DFT results

| Crystal | Space group | Case | Functional | Result |
|---|---|---|---|---|
| Sc<sub>4</sub>Co<sub>3</sub>Zn | P4/mmm | Cu atom occupying a Zn lattice site (CuZn), on 1 of 4 sublattice sites | r²SCAN | mean density of states in a window of roughly ±0.4 eV centred on E<sub>F</sub> 0.500 states/eV per atom; spin polarisation of the electronic states near the Fermi level 13.79 %; largest local magnetic moment (spin contribution) 1.198 μ_B |
| Rh<sub>2</sub>CuSi | P4/mmm | - | HSE06 | mean density of states in a window of roughly ±0.4 eV centred on E<sub>F</sub> 0.280 states/eV per atom |
| NaBaNb<sub>2</sub>O<sub>6</sub> | Cmmm | neutral Nb self-interstitial (Nb<sub>i</sub>), supercell of 30 atoms | MS-PBEl | mean density of states in a window of roughly ±0.4 eV centred on E<sub>F</sub> 0.238 states/eV per atom |
| Au<sub>4</sub>In<sub>3</sub>Sb<sub>3</sub> | P3m1 | neutral Au vacancy (VAu) (site 1 of 4), supercell of 30 atoms | r2SCAN+SOC | mean density of states in a window of roughly ±0.4 eV centred on E<sub>F</sub> 0.356 states/eV per atom |
| La<sub>4</sub>AsPTe<sub>2</sub> | Pmm2 | - | GGA-PBEsol | mean density of states in a window of roughly ±0.4 eV centred on E<sub>F</sub> 0.420 states/eV per atom; Hill-averaged shear modulus G<sub>H</sub> 35.74 GPa; polycrystalline Young's modulus (Hill) 91.08 GPa; max. Γ phonon freq. (computed cell) 249.8 cm^-1; energy of mixing ΔE<sub>mix</sub> (reference states: La<sub>2</sub>AsTe and La<sub>2</sub>PTe, both in space group Pmmn) 1.845 meV/atom; Voigt-Reuss-Hill Poisson ratio ν<sub>VRH</sub> 0.274 |
| NbW<sub>3</sub>Si<sub>8</sub> | P4/mmm | - | r²SCAN | mean density of states in a window of roughly ±0.4 eV centred on E<sub>F</sub> 0.186 states/eV per atom |
| L12 CrPt<sub>3</sub> | - | Pd atom occupying a Cr lattice site (PdCr), Pd doping level: 25% | GGA-PBEsol | mean density of states in a window of roughly ±0.4 eV centred on E<sub>F</sub> 1.194 states/eV per atom; spin polarisation of the electronic states near the Fermi level 40.76 %; total magnetic moment per cell 6.226 μ_B; largest local magnetic moment (spin contribution) 2.460 μ_B |
| Mo<sub>3</sub>Al<sub>8</sub> | C2/m | Au atom occupying an Al lattice site (AuAl) (site 4 of 4), on 1 of 24 sublattice sites | r²SCAN | mean density of states in a window of roughly ±0.4 eV centred on E<sub>F</sub> 0.287 states/eV per atom |